1. SiO₂(101) (α-cristobalite, 4.9 single silanols/nm²), loss peak (mostly the Si-O stretch of O bonded to Hf and Si) in the infrared difference spectrum (after less before, reacting groups only, field normal to the surface, 20 cm-1 line width) of the step Hf-O-H* + Hf(NMe2)4 → Hf-O-Hf(NMe2)3* + HNMe2 (earlier: HfCl4 binds at O-H and loses Cl as HCl, then H2O replaces the grafted group's Cl with OH, releasing HCl (three times)), 1.6 nm² surface cell: r2SCAN+rVV10 (remark: not checked against measurements; the product may have lower forms) infrared (IR) absorption intensity lost per simulation cell, as for one line of the same height 120 km/mol
2. InGaZnO₄ (amorphous, surface OH: 6.9 nm⁻²), loss peak (mostly the O-H stretch of weakly hydrogen-bonded OH bonded to two Zn; the higher in wavenumber of 2 such) in the infrared difference spectrum (after less before, reacting groups only, field normal to the surface, 20 cm-1 line width) of the step O-MoO2Cl* + H2O → O-MoO2(OH)* + HCl (earlier: MoO2Cl2 binds at O-H and loses Cl as HCl), 1.2 nm² surface cell: r2SCAN+rVV10 (remark: not checked against measurements; one small patch, and a learned potential made the glass; the product may have lower forms) infrared (IR) absorption intensity lost per simulation cell, as for one line of the same height 13 km/mol